Computed values

1. gaseous Ru(acac)2(CO)2, name: bis(acetylacetonato)dicarbonylruthenium: G0W0@ωB97X-D3(BJ)//ωB97X-D3(BJ) (remark: not checked against measurements) vertical ionization energy from occupied level 19 (counted from the HOMO, degenerate levels as one) 15.0 eV, vertical ionization energy from occupied level 20 (counted from the HOMO, degenerate levels as one) 15.1 eV, vertical ionization energy from occupied level 21 (counted from the HOMO, degenerate levels as one) 15.4 eV, vertical ionization energy from occupied level 22 (counted from the HOMO, degenerate levels as one) 15.6 eV, vertical ionization energy from occupied level 23 (counted from the HOMO, degenerate levels as one) 15.7 eV, vertical ionization energy from occupied level 24 (counted from the HOMO, degenerate levels as one) 16.0 eV
2. gaseous MoCl2(NCMe)2, name: bis(acetonitrile)dichloromolybdenum: G0W0@ωB97X-D3(BJ)//ωB97X-D3(BJ) (remark: not checked against measurements) vertical ionization energy from occupied level 19 (counted from the HOMO, degenerate levels as one) 29.8 eV